First-principles data

We ran EAM (force field) on Ti4CuAl (P4/mmm) (+1.5% biaxial strain in the (110) plane, other dimensions held) and found that its energy difference ΔE with respect to the unstrained lattice is 3.504 meV/atom and its avg. in-plane stress (+ = tension) is 2.213 GPa. When Sn5S2SeTe2 (R-3m) (+0.8% biaxial strain in the (0001) plane) is calculated with PET-OMAD-S (machine-learned potential), the energy difference ΔE with respect to the unstrained lattice is 0.587 meV/atom and the avg. in-plane stress (+ = tension) is 0.470 GPa. When rhombohedral Al₂Bi₂BaO₇ (R32) (uniaxial strain ∥ [0001]: -3%, transverse dimensions constant) is calculated with r²SCAN, the energy difference ΔE with respect to the unstrained lattice is 4.916 meV/atom and the tension-positive uniaxial stress is -2.652 GPa. We ran EAM (force field) on monoclinic Ni₂PtCo₃ (P2/m) (uniaxial strain ∥ [010]: +2.25%, transverse dimensions constant) and found that its energy difference ΔE with respect to the unstrained lattice is 4.899 meV/atom and its tension-positive uniaxial stress is 5.860 GPa. We ran GGA-PBEsol on cubic Ni₅U (F-43m) (+1% isotropic strain within the (001) plane) and found that its energy difference ΔE with respect to the unstrained lattice is 2.149 meV/atom and its avg. in-plane stress (+ = tension) is 2.771 GPa. When rhombohedral Sn₂NiCoIn₂ (R3m) (+1.6% isotropic strain within the (11-20) plane) is calculated with PET-MAD-S 1.6 (machine-learned potential), the energy difference ΔE with respect to the unstrained lattice is 4.761 meV/atom and the avg. in-plane stress (+ = tension) is 2.413 GPa. We ran MACE-MPA-0 (machine-learned potential) on tetragonal Sn₄Au₃CuLa₂ (P-4m2) (-0.8% isotropic strain within the (110) plane) and found that its energy difference ΔE with respect to the unstrained lattice is 0.970 meV/atom and its avg. in-plane stress (+ = tension) is -0.796 GPa. When monoclinic CuCsAs (C2/m) (-1.5% isotropic strain within the (100) plane) is calculated with HSE (remark: doubtful: the k-mesh, or the interpolation on it, may be too coarse), the energy difference ΔE with respect to the unstrained lattice is 3.023 meV/atom and the avg. in-plane stress (+ = tension) is -0.997 GPa. When monoclinic FeRuSr₂O₆ (C2/m) (uniaxially strained by +0.5% along [100]) is calculated with PET-OMat-S (machine-learned potential), the energy difference ΔE with respect to the unstrained lattice is 0.204 meV/atom and the tension-positive uniaxial stress is 1.017 GPa. When orthorhombic TaScC₂ (Pmmn) (uniaxially strained by -1% along [100]) is calculated with SevenNet-0 (machine-learned potential), the energy difference ΔE with respect to the unstrained lattice is 1.139 meV/atom and the tension-positive uniaxial stress is -3.041 GPa. When tetragonal RhMn₃Ti₄ (P4/mmm) (uniaxially strained by -3% along [110]) is calculated with r²SCAN, the energy difference ΔE with respect to the unstrained lattice is 7.640 meV/atom and the tension-positive uniaxial stress is -5.778 GPa. When rhombohedral InAlGa₄N₆ (R3) ((11-20) in-plane biaxial strain of +2%, no out-of-plane cell relaxation) is calculated with SevenNet-0 (machine-learned potential), the energy difference ΔE with respect to the unstrained lattice is 11.46 meV/atom and the avg. in-plane stress (+ = tension) is 7.246 GPa. We ran r2SCAN+D3(BJ) on rutile MgF₂ ((001) in-plane biaxial strain of -3%, no out-of-plane cell relaxation) and found that its energy difference ΔE with respect to the unstrained lattice is 18.34 meV/atom and its avg. in-plane stress (+ = tension) is -8.985 GPa. We ran r2SCAN+D3(BJ) on trigonal Sn₄GeS₄Se₆ (P3m1) (uniaxially strained by +3.6% along [0001]) and found that its energy difference ΔE with respect to the unstrained lattice is 2.057 meV/atom and its tension-positive uniaxial stress is 0.783 GPa. We ran MACE-MPA-0 (machine-learned potential) on FeCo2Ni2 (R3m) (+0.75% biaxial strain in the (0001) plane) and found that its energy difference ΔE with respect to the unstrained lattice is 1.475 meV/atom and its avg. in-plane stress (+ = tension) is 2.771 GPa. We ran GGA-PBEsol on monoclinic FeCrSr₄O₆ (C2/m) (uniaxially strained by +0.8% along [001]) (remark: doubtful) and found that its energy difference ΔE with respect to the unstrained lattice is 0.302 meV/atom and its tension-positive uniaxial stress is 1.037 GPa. When SnS (Imm2) (-2% uniaxial strain along [001]) is calculated with rev-vdW-DF2, the energy difference ΔE with respect to the unstrained lattice is 1.925 meV/atom and the tension-positive uniaxial stress is -1.222 GPa. When monoclinic ZnHg₂Cd₂Se₃S₂ (Cm) (+2% isotropic strain within the (100) plane) is calculated with PET-OMat-S (machine-learned potential), the energy difference ΔE with respect to the unstrained lattice is 4.914 meV/atom and the avg. in-plane stress (+ = tension) is 1.425 GPa. We ran MACE-MPA-0 (machine-learned potential) on cubic FeCo₂Si (Fm-3m) (+3.6% [001]/[110] shear strain) and found that its energy difference ΔE with respect to the unstrained lattice is 6.807 meV/atom and its shear stress is 5.478 GPa. When FeCo3Ni4 (Immm) (-0.8% biaxial strain in the (100) plane) is calculated with MACE-MPA-0 (machine-learned potential), the energy difference ΔE with respect to the unstrained lattice is 1.146 meV/atom and the avg. in-plane stress (+ = tension) is -2.128 GPa. When HgGaCl4 (P-1) (-2.4% uniaxial strain along [100]) is calculated with rev-vdW-DF2, the energy difference ΔE with respect to the unstrained lattice is 1.089 meV/atom and the tension-positive uniaxial stress is -0.432 GPa. We ran GGA-PBEsol on orthorhombic InAl₂As₃ (Cmc2₁) (uniaxially strained by -1.5% along [001]) and found that its energy difference ΔE with respect to the unstrained lattice is 2.156 meV/atom and its tension-positive uniaxial stress is -1.823 GPa. When monoclinic InCuBr₄ (C2/m) (-2.4% isotropic strain within the (100) plane) is calculated with r2SCAN+D3(BJ), the energy difference ΔE with respect to the unstrained lattice is 7.707 meV/atom and the avg. in-plane stress (+ = tension) is -1.931 GPa. We ran r2SCAN+rVV10 on h-BN (P6₃/mmc) (uniaxially strained by -1.2% along [1-100]) and found that its energy difference ΔE with respect to the unstrained lattice is 3.685 meV/atom and its tension-positive uniaxial stress is -10.82 GPa.